crystal & case & theory & remark & shortest center-to-ligand Co-C distance [Å] & center-to-ligand d$_{max}$(Co–C) [Å] & Co-P internuclear distance [Å] & Cp–Co–P bond angle [°] \\
\hline
gaseous CoCp(PMe3)⁻ & doublet, anion of: (cyclopentadienyl)(trimethylphosphine)cobalt & ωB97X-D3(BJ) & more diffuse functions might bind the anion more; the ion is at best metastable & 2.139 & 2.368 & 2.020 & 157 \\